First-principles data

## near-interfacial O_i defect in an a-HfO2/a-In2O3 stack, 1.7 Å into the amorphous HfO2 from interface 2, bonded to 2 In + 1 O at charge +2, bonded to 2 Hf + 1 In at charge -2
HISS results
remark: one site in one model; shallow levels aren't counted; includes a wider rearrangement of the stack; the defect moves or rebonds away from this site; its depth differs with its charge
preferred charge state for a Fermi level at the valence band top of amorphous In2O3: 2 e
stable defect charge for the Fermi level at the bottom of the conduction band of amorphous In2O3: -2 e